First-principles data

With DFT-PBEsol, we obtain for Nb5WMo4 [P4/mmm] a minimum optical phonon frequency ω_min at the Γ point (imaginary modes negative) of 49.90 cm-1.